Simulation summary

compound & symmetry & case & functional & electron effective mass [electron masses] \\
\hline
InSb3S6 & R3m & strained +2.25% in shear between [11-20] and [1-100] & vdW-DF-C09 & 0.23 \\
TiSi2O6 & C222 & lattice fixed to that of SnSi2O6 & GGA-PBE & 3.08 \\